First-principles data

Compound & Space group & Case & Method & Remark & Result \\
\hline
SnHfO4 & P4/nmm, #129 & - & LAK & - & harmonic average of the effective mass of holes over crystal directions 0.943 m_e \\
β-GaS & P63/mmc & +1.5% uniaxial strain along [11-20], other dimensions held & r2SCAN+D3(BJ) & - & harmonic average of the effective mass of holes over crystal directions 0.486 m_e; E(ε) − E(0) 1.677 meV atom⁻¹; uniaxial stress (tension positive) 1.833 GPa \\
C18H8N4O2 & C2/m, #12 & 1 GPa & rVV10 & - & harmonic average of the effective mass of holes over crystal directions 1.757 m_e \\
Cs2InF5 & P4/mmm & - & r²SCAN & doubtful & harmonic average of the effective mass of holes over crystal directions 5.630 m_e \\
Hg4Se3S & Cc & - & r2SCAN+D3(BJ) & doubtful & harmonic average of the effective mass of holes over crystal directions 0.776 m_e \\
SnCdPb2S4 & R-3m, #166 & - & r2SCAN+SOC & - & harmonic average of the effective mass of holes over crystal directions 0.268 m_e \\
Zn4Li10O9 & P42/nmc, #137 & ε_biax = +1.5% in the (001) plane & r²SCAN & - & harmonic average of the effective mass of holes over crystal directions 1.809 m_e; E(ε) − E(0) 2.555 meV atom⁻¹; mean in-plane stress σ∥ (positive = tensile) 2.861 GPa \\
CuAuK2Se2 & C2/m, #12 & (010) in-plane biaxial strain of +1.5%, no out-of-plane cell relaxation & PBEsol & doubtful & harmonic average of the effective mass of holes over crystal directions 0.384 m_e \\
InLuO3 & R3c, #161 & constrained to the LuBiO3 lattice & optB88-vdW & doubtful & harmonic average of the effective mass of holes over crystal directions 0.672 m_e \\
KMg4PAs2 & P4/mmm & at 4 GPa & TASK & doubtful & harmonic average of the effective mass of holes over crystal directions 0.612 m_e \\
HfHg3Se2Br6 & P21/c, #14 & +2.25% shear deformation between [100] and [010] & AM05 & doubtful & harmonic average of the effective mass of holes over crystal directions 2.370 m_e \\
In2TlRbCl4 & P2/m, #10 & - & LDA & doubtful & harmonic average of the effective mass of holes over crystal directions 0.371 m_e \\
AsGaO3 & P4mm, #99 & - & LDA & - & harmonic average of the effective mass of holes over crystal directions 0.983 m_e \\
TiPt2S3Se3 & R3 & on the lattice of TiSn2S3Se3 & rev-vdW-DF2 & - & harmonic average of the effective mass of holes over crystal directions 1.296 m_e \\
Na3Ba3As2Bi & P-62m, #189 & 3 GPa & GLLB-SC & - & harmonic average of the effective mass of holes over crystal directions 0.347 m_e \\
SnSiO3 & R3m, #160 & - & HSE06 & - & harmonic average of the effective mass of holes over crystal directions 0.451 m_e \\